{"formula": "rutile GeO₂ (P42/mnm) with W at 6.25% of the Ge positions and a dopant density of 2.2 × 10²¹ /cm³", "case": "neutral dopants repeated periodically, r2SCAN lattice constants of the undoped host, site symmetry mmm (D2h), SOC neglected", "xc": "HSE06 on r²SCAN geometries", "remark": "not checked against measurements; another form is close in energy, and other methods may prefer it", "calculated mean energy of the lowest majority-spin W d level in the gap (above the valence band edge) [eV]": 2.02, "calculated bottom of the lowest majority-spin W d level in the gap (above the valence band edge) [eV]": 2.01, "calculated top of the lowest majority-spin W d level in the gap (above the valence band edge) [eV]": 2.04, "filling of the lowest majority-spin W d level in the gap [%]": 100, "share on W of the lowest majority-spin W d level in the gap [%]": 77}